Simulation summary

compound	space group	system	method	energy of formation [eV/atom]	expt.
SiN2O7	P1	-	r2SCAN+rVV10	-1.0	-
C3Nb3Sc	Pm-3m	-	r2SCAN	-0.5	-
BePtSe3	C2/m	-	r2SCAN+rVV10	-0.5	-
CrGa8Ti4Zn3	P4/mmm	-	PBEsol	-0.4	-
GeMgP4Sc2	Pm	-	r2SCAN+rVV10	-1.0	-
Ba2GeO3	P213	-	r2SCAN	-2.4	-
NW	P63mc	-	r2SCAN	-0.3	NW (δ, WC-type, P-6m2): formation enthalpy = -24.5 kJ/mol, or -0.127 eV/atom (298 K)
Cu2O3	Fdd2	-	r2SCAN+rVV10	-0.6	-
RaAg2Au4	Pmc21	-	r2SCAN	-0.3	-
GaSn2Sb	Pmn21	-	r2SCAN+rVV10	-0.1	-
MgBeTe2	P3	-	r2SCAN+rVV10	-0.7	-
Cu3Na3O4	C2/m	-	r2SCAN+U	-1.1	-
MoN3Zr2	Cmcm	-	r2SCAN	-1.4	-
SiTe3	P21/c	-	r2SCAN+rVV10	0.0	-
AuBiW5	Pmm2	non-spin-polarized	r2SCAN	0.0	-
Ag3As2	P-1	-	r2SCAN+rVV10	0.0	-
Mg2Ni2H	Cmce	-	r2SCAN	-0.1	-
Al3Bi4In	P-43m	-	r2SCAN+rVV10	0.0	-
As3Ga2Sb	Cmc21	-	r2SCAN+rVV10	-0.2	-
AuO2Rh	R-3m	-	r2SCAN	-0.7	-
Cr2RuS5	Pmn21	-	r2SCAN+rVV10	-0.9	-
WSi2O7	P42/mmc	-	r2SCAN+rVV10	-2.5	-
La2Te3	Pnma	-	r2SCAN+rVV10	-1.9	La2Te3 (I-43d): formation enthalpy = -784.9 kJ/mol
AlTiS3	R3m	-	r2SCAN+rVV10	-1.4	-
Mg3O4Zn	I4/mmm	-	r2SCAN	-2.6	-
Hf2Ni9Sn	P-3m1	-	PBEsol	-0.4	-
CuNi2O3	C2/m	-	r2SCAN+U	-1.1	-
Cu7MnTi8	P4mm	-	r2SCAN	-0.1	-
Ga3S7	Cm	-	r2SCAN+rVV10	-0.6	-
AgCa3O6Ru	R-3c	-	r2SCAN	-2.2	-
GeNiO5Ti	P-1	-	r2SCAN+U	-2.3	-
La3O4	R-3m	-	r2SCAN	-3.4	-